Simulation summary

DFT (LDA) run on CsKNaAlH6 (F-43m, #216) finished: ΔEf = -0.31 eV atom⁻¹
MS2 run on WSSe, 2D sheet (remark: doubtful) finished: VBM depth below vacuum = 5.24 eV